[r²SCAN] Os2Al3 (space group I4/mmm), free-standing 1.32 nm thick (110) film, 6 atomic layers, 300 K, current along [1-10] (remark: not checked against measurements): ballistic conductance divided by width (G_b/W) = 9.90 G₀/nm, ballistic conductance per unit cross-sectional area = 0.582 ×10¹⁵ S/m², per-area ballistic conductance ratio (G/A)/(G/A)_bulk = 1.04, conductivity relative to bulk at the same constant relaxation time = 0.619
[RPBE on rescaled r2SCAN geometries] VSi2 (space group P6222), free-standing 0.74 nm thick (10-11) film, 16 atomic layers, both faces Si-terminated and cut 0.60 Å above the next Si layer, 300 K, current along [11-2-3] (remark: not checked against measurements; functionals differ widely on its moments): ballistic conductance per unit width at E − E_F = -0.2 eV = 2.67 G₀/nm, ballistic conductance per unit width at E − E_F = -0.1 eV = 2.66 G₀/nm, ballistic conductance per unit width at E − E_F = +0.1 eV = 2.17 G₀/nm, ballistic conductance per unit width at E − E_F = +0.2 eV = 2.38 G₀/nm
[PBEsol on rescaled r2SCAN geometries] NbP (space group I41md), free-standing 0.67 nm thick (100) film, 4 atomic layers, with 2.6 H atoms/nm² adsorbed in an ordered layer on the top face, 300 K, current along [001] (remark: not checked against measurements): ballistic conductance per unit width at E − E_F = -0.2 eV = 1.03 G₀/nm, ballistic conductance per unit width at E − E_F = -0.1 eV = 1.75 G₀/nm, ballistic conductance per unit width at E − E_F = +0.1 eV = 2.80 G₀/nm, ballistic conductance per unit width at E − E_F = +0.2 eV = 1.88 G₀/nm
[PBEsol + non-self-consistent spin-orbit coupling on rescaled r2SCAN geometries] PtAl (space group P213), free-standing 0.73 nm thick (100) film, 6 atomic layers, both faces Al/Pt-terminated and cut 0.92 Å above the next Al/Pt layer, with 4.2 O atoms/nm² adsorbed in an ordered layer on the top face, 300 K, current along the less conductive in-plane <100> axis (remark: not checked against measurements): ballistic conductance per unit width at E − E_F = -0.2 eV = 3.12 G₀/nm, ballistic conductance per unit width at E − E_F = -0.1 eV = 2.76 G₀/nm, ballistic conductance per unit width at E − E_F = +0.1 eV = 2.33 G₀/nm, ballistic conductance per unit width at E − E_F = +0.2 eV = 2.14 G₀/nm